Computed values

Calculations on Ag3AsSe4 (space group P-43m) with PET-MAD-S 1.6 (machine-learned potential) yield a GH of 11.36 GPa, an isotropic Young's modulus in the Voigt–Reuss–Hill (VRH) scheme of 31.58 GPa, an elastic tensor component C11 of 56.99 GPa, an elastic tensor component C12 of 43.33 GPa, an elastic tensor component C44 of 15.97 GPa and a Poisson's ratio (Voigt–Reuss–Hill average) of 0.390.
Calculations on rhombohedral lanthanum aluminate (space group R-3c) with DFT (PBEsol) yield an electron effective mass of 0.79 m₀.